Simulation summary

| Formula | Case | Functional | Remark | Initial-state O 1s core-level binding energy shift relative to the pristine crystal for an atom 3.1 Å from the defect center [eV] | Initial-state O 1s core-level binding energy shift relative to the pristine crystal for an atom 3.3 Å from the defect center [eV] | Initial-state O 1s core-level binding energy shift relative to the pristine crystal for an atom 3.4 Å from the defect center [eV] | Initial-state O 1s core-level binding energy shift relative to the pristine crystal for an atom 3.6 Å from the defect center [eV] | Initial-state O 1s core-level binding energy shift relative to the pristine crystal for an atom 3.7 Å from the defect center [eV] | Initial-state O 1s core-level binding energy shift relative to the pristine crystal for an atom 4.0 Å from the defect center [eV] |
|---|---|---|---|---|---|---|---|---|---|
| baddeleyite-type hafnium oxide | complex formed by Hf-site Ta and Hf-site La (Ta_Hf–La_Hf), defect charge of 0 | r²SCAN | such values missed their lab check | -0.07 | -0.21 | 0.30 | -0.22 | 0.36 | -0.27 |